intermetallic YLuFe$_2$In$_4$ in Amm2 by DFT-PBEsol => volume 20.3 Å³ per atom
intermetallic Hf$_3$Pd$_5$ in P4/mmm by BEEF-vdW => volume 17.7 Å³ per atom
Ir5Ni in Cmmm by HSEsol => density of states within about 0.2 eV of the Fermi level 0.923 states/eV per atom
cadmium tin sulfide CdSnS$_2$ in Pmmm by PET-OMat-S (machine-learned potential) => lowest optical phonon at the zone centre (negative if imaginary) -51.78 cm⁻¹